With G0W0@ωB97X-D3(BJ)//ωB97X-D3(BJ), we obtain for gaseous NMe2 (name: dimethylaminyl radical) (remark: not checked against measurements) a binding energy of occupied level 7 counted down from the HOMO, degenerate levels counted once of 15.5 eV, a binding energy of occupied level 8 counted down from the HOMO, degenerate levels counted once of 15.6 eV, a binding energy of occupied level 9 counted down from the HOMO, degenerate levels counted once of 16.0 eV, a binding energy of occupied level 10 counted down from the HOMO, degenerate levels counted once of 16.4 eV, a binding energy of occupied level 11 counted down from the HOMO, degenerate levels counted once of 19.8 eV and a binding energy of occupied level 12 counted down from the HOMO, degenerate levels counted once of 20.4 eV.

Calculations on gaseous Ta(SH) (name: (sulfanyl)tantalum) with G0W0@ωB97X-D3(BJ)//ωB97X-D3(BJ) (remark: not checked against measurements; a ground state's spin is unsure) yield a binding energy of occupied level 7 counted down from the HOMO, degenerate levels counted once of 14.1 eV and a binding energy of occupied level 8 counted down from the HOMO, degenerate levels counted once of 22.0 eV.

With G0W0@ωB97X-D3(BJ)//ωB97X-D3(BJ), we obtain for gaseous SiCl2(NH2) (name: amidodichlorosilicon) (remark: not checked against measurements) a binding energy of occupied level 7 counted down from the HOMO, degenerate levels counted once of 12.9 eV, a binding energy of occupied level 8 counted down from the HOMO, degenerate levels counted once of 13.4 eV, a binding energy of occupied level 9 counted down from the HOMO, degenerate levels counted once of 13.9 eV, a binding energy of occupied level 10 counted down from the HOMO, degenerate levels counted once of 14.2 eV, a binding energy of occupied level 11 counted down from the HOMO, degenerate levels counted once of 14.7 eV and a binding energy of occupied level 12 counted down from the HOMO, degenerate levels counted once of 15.1 eV.

Calculations on gaseous Ir(CO)2(NO) (name: dicarbonyl(nitrosyl)iridium) with G0W0@ωB97X-D3(BJ)//ωB97X-D3(BJ) (remark: not checked against measurements) yield a binding energy of occupied level 7 counted down from the HOMO, degenerate levels counted once of 16.6 eV, a binding energy of occupied level 8 counted down from the HOMO, degenerate levels counted once of 17.0 eV, a binding energy of occupied level 9 counted down from the HOMO, degenerate levels counted once of 18.1 eV, a binding energy of occupied level 10 counted down from the HOMO, degenerate levels counted once of 19.5 eV, a binding energy of occupied level 11 counted down from the HOMO, degenerate levels counted once of 22.9 eV and a binding energy of occupied level 12 counted down from the HOMO, degenerate levels counted once of 35.3 eV.

Calculations on gaseous Hf(OiPr)4 (name: tetraisopropoxohafnium) with G0W0@ωB97X-D3(BJ)//ωB97X-D3(BJ) (remark: not checked against measurements) yield a binding energy of occupied level 7 counted down from the HOMO, degenerate levels counted once of 13.5 eV, a binding energy of occupied level 8 counted down from the HOMO, degenerate levels counted once of 13.7 eV, a binding energy of occupied level 9 counted down from the HOMO, degenerate levels counted once of 14.6 eV, a binding energy of occupied level 10 counted down from the HOMO, degenerate levels counted once of 15.3 eV, a binding energy of occupied level 11 counted down from the HOMO, degenerate levels counted once of 16.1 eV and a binding energy of occupied level 12 counted down from the HOMO, degenerate levels counted once of 19.0 eV.

Calculations on gaseous NiOCl (name: chlorooxonickel) with G0W0@ωB97X-D3(BJ)//ωB97X-D3(BJ) (remark: not checked against measurements) yield a binding energy of occupied level 7 counted down from the HOMO, degenerate levels counted once of 13.0 eV, a binding energy of occupied level 8 counted down from the HOMO, degenerate levels counted once of 13.2 eV, a binding energy of occupied level 9 counted down from the HOMO, degenerate levels counted once of 13.4 eV, a binding energy of occupied level 10 counted down from the HOMO, degenerate levels counted once of 13.6 eV, a binding energy of occupied level 11 counted down from the HOMO, degenerate levels counted once of 13.7 eV and a binding energy of occupied level 12 counted down from the HOMO, degenerate levels counted once of 14.6 eV.

Calculations on gaseous AsOI (name: iodooxoarsenic) with G0W0@ωB97X-D3(BJ)//ωB97X-D3(BJ) (remark: not checked against measurements) yield a binding energy of occupied level 7 counted down from the HOMO, degenerate levels counted once of 21.9 eV and a binding energy of occupied level 8 counted down from the HOMO, degenerate levels counted once of 29.9 eV.

Calculations on gaseous Ge(allyl)Cl3 (name: (allyl)trichlorogermane) with G0W0@ωB97X-D3(BJ)//ωB97X-D3(BJ) yield a binding energy of occupied level 7 counted down from the HOMO, degenerate levels counted once of 14.1 eV, a binding energy of occupied level 8 counted down from the HOMO, degenerate levels counted once of 14.7 eV, a binding energy of occupied level 9 counted down from the HOMO, degenerate levels counted once of 15.6 eV, a binding energy of occupied level 10 counted down from the HOMO, degenerate levels counted once of 16.8 eV, a binding energy of occupied level 11 counted down from the HOMO, degenerate levels counted once of 17.9 eV and a binding energy of occupied level 12 counted down from the HOMO, degenerate levels counted once of 19.3 eV.